[r2SCAN] MgFe6Ga6 in Immm (remark: metallic, and in good metals electrons carry most of the heat): B/G = 1.85, longitudinal elastic wave velocity (vl) = 5.33 km s⁻¹, transverse elastic wave velocity vt = 2.99 km s⁻¹, average elastic wave velocity vm = 3.32 km s⁻¹, Debye temperature = 411 K, κph,min = 1.1 W/mK
[r2SCAN] monoclinic ScAu5 in C2/m: ħω_p (intraband, unscreened) = 5.13 eV, smallest principal value of unscreened ħω_p = 4.87 eV, position of the lowest plasmon resonance = 10.46 eV, plasmonic figure of merit −ε′/ε″ at 633 nm = 0.26, solar absorptance of an opaque sample = 38 %, T_lum (film thickness 10 nm) = 35 %
[r2SCAN] orthorhombic TaRh6Zn5 in Cmmm: C44 = 110 GPa, C55 = 107 GPa, C66 = 56.4 GPa
[r2SCAN+rVV10] BaAg2Te2 in P-1: C11 = 82.5 GPa, C12 = 17.5 GPa, C13 = 43.5 GPa, C22 = 59.0 GPa, C23 = 24.4 GPa, C33 = 68.6 GPa
[r2SCAN] tetragonal Ti8NiPd3 in P4/mmm: modulus of rigidity = 62.7 GPa, modulus of elasticity = 165 GPa, Poisson's ratio = 0.32, density ρ = 6.76 g cm⁻³, K = 151 GPa, elastic anisotropy index Aᵁ = 0.81
[r2SCAN+rVV10] monoclinic Cs2LaTbS4 in P2/m: formation energy = -2.18 eV atom⁻¹
[r2SCAN+rVV10] rhombohedral Y8SiTe4Se3 in R-3m: mean atomic volume = 26.5 Å³/atom
[r2SCAN] orthorhombic BaMg2Ag in Cmcm: C44 = 13.4 GPa, C55 = 26.8 GPa, C66 = 18.6 GPa
[r2SCAN] gamma-MoC: Mo 4d electron count per atom (filled states) = 4.9, centre of gravity of the occupied Mo 4d states with respect to the Fermi energy = -3.48 eV, C 2p electron count per atom (filled states) = 3.2, centre of gravity of the occupied C 2p states with respect to the Fermi energy = -3.83 eV
[r2SCAN] LaAu6Al3 in P1: interband imaginary permittivity ε″ at 0.5 eV = 87, interband imaginary permittivity ε″ at 0.75 eV = 56, interband imaginary permittivity ε″ at 1 eV = 47, interband imaginary permittivity ε″ at 1.25 eV = 35, interband imaginary permittivity ε″ at 1.5 eV = 31, interband imaginary permittivity ε″ at 2 eV = 20
[r2SCAN+rVV10] rhombohedral Ag6InCl12 in R-3: centre of gravity of the occupied Cl 3p states with respect to the Fermi energy = -2.82 eV
[r2SCAN] monoclinic La3Pd4Si2 in C2/m: nearest-neighbour Pd–Si distance = 2.43 Å, nearest-neighbour La–Pd distance = 3.01 Å
[r2SCAN+rVV10] rhombohedral ordered Cd0.8Zn0.2Se in R3m: electron DOS effective mass = 0.10 m_0, effective DOS Nc (T = 300 K) = 8.2e+17 per cm³, energy offset of the second conduction band from the first = 1.06 eV, valence-band hole effective mass = 0.84 m_0, m*_DOS,h = 1.6 m_0, effective density of states in the valence band at room temperature = 5.1e+19 per cm³
[r2SCAN] orthorhombic LiSc2TaN4 in Fmm2: Sc 3d electron count per atom (filled states) = 1.4, Sc 3d-band center vs. VBM (occupied states) = -2.99 eV, Ta 5d electron count per atom (filled states) = 2.7, Ta 5d-band center vs. VBM (occupied states) = -3.76 eV, N 2p electron count per atom (filled states) = 4.3, N 2p-band center vs. VBM (occupied states) = -2.81 eV
[r2SCAN+rVV10 shifted to the HSE06 gap] orthorhombic Na3TlAt4 in Cmmm: long-wavelength refractive index = 2.15, ε∞ = 4.60, index of refraction at 589 nm = 2.27, Δn (long-wavelength limit) = 0.026, optical birefringence at 589 nm = 0.036, Abbe number Vd = 12
[r2SCAN] HfCr3Ge2 in P63/mmc: principal EFG component Vzz at the Hf site = -12.2 ×10²¹ V/m², asymmetry parameter of the electric field gradient at Hf = 0.00, magnitude of e²qQ/h at the Hf site = 997 MHz, highest NQR transition frequency for Hf = 214 MHz, principal EFG component Vzz at the Ge site = 4.96 ×10²¹ V/m², asymmetry parameter of the electric field gradient at Ge = 0.00